a 180° domain wall on the (010) plane of Pca2_1 HfO₂ (with the tetragonal pattern reversed and the polar layers in register, which is locally Pbca, at +2% biaxial strain across the polar axis) was studied in HSE06 on r²SCAN+rVV10 geometries (remark: not checked against measurements), where its DW energy equals 37.5 mJ/m² and its Eb for whole-wall migration by one step, oxygen staying within its cation tetrahedron equals 610.7 mJ/m².